| compound | space group | functional | mean electronic relative permittivity | long-wavelength refractive index (mean over directions) |
|---|---|---|---|---|
| Bi2In2S3O3 | P1 | GGA-PBEsol | 8.592 | 2.931 |